In4GaSb5 [Imm2]
functional: GGA-PBEsol
remark: doubtful
Debye temperature Θ$_{D}$ from the average sound velocity: 190.8 K

ordered Zn$_{0.5}$Hg$_{0.5}$Te [#115]
functional: RPBE
Debye temperature Θ$_{D}$ from the average sound velocity: 167.5 K